Computed values

compound; method; remark; result
BiClTe/tellurium dioxide bilayer; r2SCAN+rVV10; -; "E_bind 12.7 meV/Å²; interlayer separation 3.26 Å"
WSeTe/PtTeS bilayer; r2SCAN+rVV10; unreliable, as it has next to no gap; "E_bind 17.7 meV/Å²; interlayer separation 3.53 Å; interface dipole -0.638 eV"
WTeS/MoSSe bilayer; r2SCAN+rVV10; -; "E_bind 17.8 meV/Å²; interlayer separation 3.44 Å; interface dipole 0.0481 eV"
antimony telluride/tin monosulfide bilayer; r2SCAN+rVV10; -; "E_bind 18.7 meV/Å²; interlayer separation 3.37 Å; interface dipole 0.0664 eV"